BeCN2 (space group Cmc21), no spin
functional: r2SCAN
mass per unit volume: 2.70 g/cm³
energy of cohesion: 5.84 eV/atom

NaTl2LuF6 (space group Fm-3m, No. 225)
functional: r2SCAN
ΔH_f: -3.11 eV/atom

AgVO3 (space group C2/m), no spin
functional: PBE
mass per unit volume: 1.16 g/cm³
energy of cohesion: 5.13 eV/atom
experiment: AgVO3 (orthorhombic): density 5200 kg/m³

KTaF6 (space group Fm-3m, No. 225)
functional: HSE06
calculated band gap: 8.79 eV

Ti2Cu2Sn (space group P4/mbm, No. 127)
functional: r2SCAN
ΔH_f: -0.17 eV/atom

LiMoF4 (space group P21/c, No. 14)
functional: r²SCAN+U
magnetization M: 0.00 μB per atom

Rb2HgSnO4 (space group P4/mmm, No. 123)
functional: r²SCANh
V/N: 17.5 A^3/atom

EuRh2Si2 (space group I4/mmm, No. 139)
functional: r2SCAN
ΔH_f: -1.07 eV/atom